Computed values

Cl substituting for S (site 1 of 3) in Y3CuSiS7 (P63) (1 in 28) was studied in PBEsol, where its computed largest eigenvalue gap in the neighborhood of the Fermi level equals 1.611 eV and its computed electronic gap between occupied and empty levels equals 0.000 eV. Within PBEsol, Be substituting for Mn (next to 8 Mn) in Mn3Si (Fm-3m) (1 in 24) (remark: doubtful: the cells may be in different spin or electronic states, so their differences needn't come from the stated change) is found to have a cell parameter a of 5.540 Å, an average bond length at the dopant site (8 nearest neighbors) of 2.343 Å and a ΔV_atom/V_atom of -1.279 %. Within r2SCAN, monoclinic CdLi2SiTeSe3 (Cm) is found to have a polycrystalline shear wave velocity of 1.929 km s⁻¹ and a Debye temperature (elastic) of 218.4 K. Hf6CN5 (Cmmm) was studied in PBEsol, where its bulk modulus K equals 279 GPa. A N dopant on an O site (site 1 of 3) in orthorhombic V2Sr3O5H2 (Immm) (N doping level: 10%) was studied in r2SCAN+D3(BJ) (remark: not the ground state), where its N(E) within ~0.4 eV of EF equals 0.157 states/eV per atom, its spin polarization near the Fermi level equals 99.04 %, its M_tot per cell equals 7 μ_B and its maximum site-projected spin moment equals 1.379 μ_B. Within HSE06, the (11-20) surface of BaAgZn2 (R3m) (4.5 Å film) is found to have a work function of 2.73 eV. Within r2SCAN, a Ni dopant on a Pt site (11-fold site) in tetragonal ZnPt7Si2 (I4/mmm) (substitution level 1/21) is found to have an energy of substitution of 0.43 eV. Within r2SCAN+rVV10, the (100) face of tetragonal CoYSi (P4/nmm) (film thickness 5.9 Å) is found to have a γ_surf of 1.94 J/m^2. Within r2SCAN+D3(BJ), an As dopant on a Te site (site 1 of 3) in monoclinic In8Te3Se4S (Pm) (substitution level 1/6) is found to have a computed largest eigenvalue gap in the neighborhood of the Fermi level of 0.518 eV and a computed electronic gap between occupied and empty levels of 0.000 eV. The (001) face of alpha-UB2C (film thickness 12.2 Å) was studied in PBEsol, where its work function equals 4.69 eV. Within HSE06, a neutral vacancy on the As sublattice (site 2 of 2) in monoclinic In5N2PAs2 (Cm) (30-site supercell, all Δμ = 0 relative to the elemental phases) (remark: doubtful: it includes the strain energy of another functional's geometry) is found to have an E_f of 1.52 eV. Pb3ZnSTe3 (Amm2) was studied in PBEsol, where its GH equals 16.85 GPa, its E_Hill equals 43.74 GPa, its VRH Poisson's ratio equals 0.298, its speed of sound (longitudinal, polycrystalline) equals 2.815 km s⁻¹ and its polycrystalline shear wave velocity equals 1.509 km s⁻¹. Within PET-OMat-S (machine-learned potential), the (010) face of monoclinic Al2CoSi2 (C2/m) (film thickness 5.5 Å) is found to have a γ_surf of 1.30 J/m^2. Within r2SCAN+SOC, monoclinic Hf3S2Se3Te (Cm) (remark: doubtful: it includes the strain energy of another functional's geometry) is found to have an E_form of -1.53 eV atom⁻¹. MgPb2S2Se (P-3m1) was studied in r2SCAN, where its mean atomic volume equals 24.5 Å³/atom. tetragonal Co3CuY2Ge4 (P-4m2) was studied in r2SCAN, where its N(E) within ~0.4 eV of EF equals 0.613 states/eV per atom, its spin polarization near the Fermi level equals -6.00 % and its maximum site-projected spin moment equals 1.482 μ_B.